{"formula": "HfP2O6ClF", "sg": "P3m1", "xc": "SevenNet-0+D3(BJ) (machine-learned potential)", "bulk modulus K [GPa]": 33}
{"formula": "W2Ir3Zn", "sg": "P4/mmm", "case": "Cd substituting for Zn, 1 in 4", "xc": "MS-PBEl", "remark": "doubtful: it includes the strain energy of another functional's geometry", "substitution energy [eV]": 1.1}
{"formula": "Hf3Ti2In3", "sg": "P63/mcm", "case": "(10-10) surface, 14.2 Å film", "xc": "r²SCAN", "E_vac − EF [eV]": 4.6}
{"formula": "Al4MoTi", "case": "(001)-oriented film, about 12 Å thick ({001} on the underlying tetragonal axes), with Nb for the outermost Ti", "xc": "GGA-PBEsol", "E_vac − EF [eV]": 4.2}